Computed values

formula; symmetry; case; theory; remark; result
wurtzite GaN; P63mc; Fe on Ga's site next to interstitial F, charge -1, spin 5/2, about Cs symmetry, nucleus: Ga with 4 N at 1.94 to 1.96 Å, 3.2 Å from the atom with the most spin, mean of 3 alike; DFT-HSE06; -; "⁶⁹Ga quadrupolar coupling constant C_Q -2.85 MHz; EFG asymmetry parameter η 0.70; integrated spin magnetization in the atom's Voronoi volume 0.008 electrons; s-projected spin magnetization within the atom's PAW sphere 0.002 electrons; l = 1 component of the spin population in the atom's PAW sphere 0.004 electrons; d-projected spin magnetization within the atom's PAW sphere 0.003 electrons"
the aqueous cleavage of the Ge-O bond of Ge(OGeH3)2(OH)-OGeH3 (a cluster model of GeO2) by acid hydrolysis with H3O⁺; -; 3 further explicit waters, etchant at 1 mol/L, an alternative to the lowest path found, associative path; ωB97M-V/C-PCM//B3LYP-D4; "this method missed its lab check; probably too high, as the hydronium must stay beside the bond"; ΔG‡ at 25 °C (maximum rise in G from the reactants or any prior minimum) 53.2 kJ mol⁻¹
Si3N4/GaN structure with polar interfaces; -; "N atom (bonded to 2 Si at 1.73 Å and 1 Ga at 1.94 Å; 2.6 Å from the defect's centre; 1.2 Å into the amorphous Si3N4 from the interface at the Ga face (0001) of GaN) at an N vacancy (charge 0; spin moment 1 μB; 3.4 Å into the amorphous Si3N4 from the interface at the Ga face (0001) of GaN) in a stack"; HSE06 ΔSCF; "atoms' shifts narrowly missed their lab check; one small model of the interface; the mean of any spin-split line"; N 1s core-level shift relative to the same atom in the defect-free structure 0.17 eV
surface reaction H2O_ads → OH_ads + H_ads on Ir(211) with 1.8 × 10¹⁴ cm⁻² of preadsorbed CH2CHCH2; -; A = 1.09 nm²; optB88-vdW//rev-vdW-DF2; "the same calculation in rev-vdW-DF2 missed its lab check on clean surfaces' barriers; any barrier to entering the layer is left out"; apparent activation barrier, referenced to the gas-phase reactant -0.09 eV
Na interstitial near the SiO2/Si3N4 interface; -; 4.4 Å into the amorphous Si3N4 from interface 2, bonded to 4 N at charge +1, bonded to 4 N at charge -1, Fermi level at the VBM of amorphous Si3N4, against bcc Na; DFT-r2SCAN; "one site in one model; not checked against measurements"; "formation energy (q = +1) -2.29 eV; formation energy (q = 0) -0.14 eV; formation energy (q = -1) 0.85 eV"
Ta; Im-3m; Zn migration by the interstitial mechanism; optB86b-vdW on r²SCAN geometries; "not checked against measurements; activation energies built on it missed their lab check"; 3D migration barrier 0.22 eV
reaction Ru(CH2CHCH2)2(cod)* → Ru(cyclo[CCH2CH2CHCHCH2CH2CH])(CH2CHCH2)2* + H* on Ru(0001) precovered with 10.1 H per nm²; -; 1.59 nm² cell, cod: 1,5-cyclooctadiene; rev-vdW-DF2; the search may have missed a lower arrangement of the layer; "r(C···H) of the scissile bond in the transition structure 1.65 Å; transition-state imaginary-mode wavenumber with immobile slab atoms, sign dropped 876 cm^-1; Bader charge on the adsorbate in the transition state (net) -0.26 e; ZPE correction to E_a,fwd -0.25 eV"
hydrogen interstitial defect in amorphous In-W-Zn oxide of metal composition In:W:Zn = 3:1:2; -; realization no. 4 of the 155-atom cell; HSE06 (relaxed in HSE06); "a learned potential made the glass; the activation energy is too high, to judge by measurements on In-Ga-Zn oxides"; percolation threshold energy for long-range hopping above the most stable site, charge state +1 1.56 eV